DFT results

r2SCAN+U+rVV10 gives Bi2 O5 Si2 (space group No. 5) (nonmagnetic calculation) an enthalpy of formation of -2.13 eV/atom.